{"formula": "layered hexagonal phase of Al0.67Sc0.33N with a boron cation fraction of 8.33%, constrained to stay flat", "case": "fully relaxed Al28Sc16B4N48 supercell, one special quasi-random structure", "xc": "r2SCAN+rVV10", "volume per cation [Å^3]": 21.60, "axial ratio c/a": 1.315}
{"formula": "polar orthorhombic (Pca21) ZrO2 with Mg on 3.12% of the cation sites and compensating vacancies on 1.56% of the O sites", "case": "(111) film at 0% biaxial strain, one quasi-random Zr31MgO63 cell, uniform polarization reversal with oxygen crossing the cation planes, through Pbcm", "xc": "r2SCAN+rVV10", "V/N_cation at the transition state [Å^3]": 33.38, "calculated bandgap energy (at the transition state) [eV]": 3.83}